Computed values

Within hybrid DFT (HSE06), BaIr4Sn2Sb10 (C2/m) is found to have a calculated least direct gap of 0.25 eV and a calculated band gap with spin-orbit coupling of 0.29 eV.
NbRe (Pm-3m) was studied in DFT (r2SCAN), where its volume equals 16.2 Å³ per atom.
RbSc4Zr3N8 (R-3m) was studied in DFT (r2SCAN), where its formation energy equals -1.90 eV per atom.
Within DFT (r2SCAN), scandium tantalate (ScTaO4) (P21/c) is found to have a formation energy of -3.46 eV per atom.
In3Ti8O4Te8 (P4/mmm) was studied in DFT (r2SCAN), where its magnetic moment equals 0.00 μB per atom.
Within DFT (r2SCAN), the (210) face of nickel digermanide (NiGe2) (Cmce) (non-spin-polarized) is found to have a work function of 4.64 eV.
CsYMgTe3 (Cmcm) was studied in r²SCAN+rVV10, where its density equals 4.69 g/cm³, its energy above competing phases equals -10 meV/atom and its cohesive energy equals 3.88 eV/atom.
Within DFT (r2SCAN), Ni9CdInSnN3 (P3m1) is found to have a bulk modulus of 203 GPa.